DFT results

| formula | symmetry | system | functional | remark | result |
|---|---|---|---|---|---|
| As1 Sb1 Sn1 Zn1 | R3m, rhombohedral | neutral point defect Va_As, 28-atom cell | PBEsol | - | N(E) within ~0.4 eV of EF 0.142 states/eV per atom |
| tantalum disulfide | R-3m, rhombohedral | point defect N_S (site 2 of 2), 1 in 16 | LDA | - | N(E) within ~0.4 eV of EF 0.407 states/eV per atom |
| Pt2 Si3 V1 | Pmc21, orthorhombic | - | r2SCAN | - | N(E) within ~0.4 eV of EF 0.289 states/eV per atom |
| Zr2Pt3S3Se7 | P3m1 | As substituting for Se (site 7 of 7), 14.3% As | r²SCAN+rVV10 | - | N(E) within ~0.4 eV of EF 0.208 states/eV per atom |
| Co2 Fe5 Ni3 | P2/m, monoclinic | - | SCAN | - | N(E) within ~0.4 eV of EF 0.738 states/eV per atom; spin polarisation near the Fermi level -62.93 %; largest local spin magnetic moment μ_spin 2.819 μ_B |
| fully lithiated graphite (LiC6) | - | neutral point defect N_i, 42-atom cell | PBEsol | doubtful | N(E) within ~0.4 eV of EF 0.175 states/eV per atom |
| C1 Hf5 N4 | R-3m, rhombohedral | neutral point defect Va_Hf (site 3 of 3), 30-atom cell | PW91 | - | N(E) within ~0.4 eV of EF 0.232 states/eV per atom |
| Ta1 Ti3 | Fm-3m, cubic | - | r2SCAN | - | N(E) within ~0.4 eV of EF 1.537 states/eV per atom; spin polarisation near the Fermi level 13.72 %; largest local spin magnetic moment μ_spin 0.987 μ_B |
| Ge6 Si1 Sn1 | P3m1, trigonal | neutral point defect Ge_Sn, 32-atom cell | optB86b-vdW | - | N(E) within ~0.4 eV of EF 0.073 states/eV per atom |
| N1 Nb1 Ta1 | P31m, trigonal | - | r2SCAN | - | N(E) within ~0.4 eV of EF 0.363 states/eV per atom |
| alpha-ThSi2-type LaSi2 | I41/amd | neutral La vacancy, 30-atom cell | r²SCAN+SOC | - | N(E) within ~0.4 eV of EF 0.409 states/eV per atom |
| C3 Hf1 Ta2 | C2/m, monoclinic | point defect Nb_Ta, 1 in 10 | r²SCAN+SOC | - | N(E) within ~0.4 eV of EF 0.263 states/eV per atom |
| Ge3 La1 Rh1 | I4mm, tetragonal | point defect Sb_Ge (5-fold site), 16.7% Sb | rev-vdW-DF2 | - | N(E) within ~0.4 eV of EF 0.346 states/eV per atom |
| pentatantalum trisilicide | Fmmm, orthorhombic | neutral point defect Va_Si (10-fold site), 32-atom cell | PBEsol | - | N(E) within ~0.4 eV of EF 0.364 states/eV per atom |
| sodium hexafluorocobaltate(III) | Fm-3m, cubic | - | MS2 | doubtful | N(E) within ~0.4 eV of EF 0.390 states/eV per atom; spin polarisation near the Fermi level -95.44 % |
| Cu1 Pd3 | I4/mmm, tetragonal | neutral point defect C_i, 32-atom cell | PBEsol | doubtful | N(E) within ~0.4 eV of EF 0.878 states/eV per atom |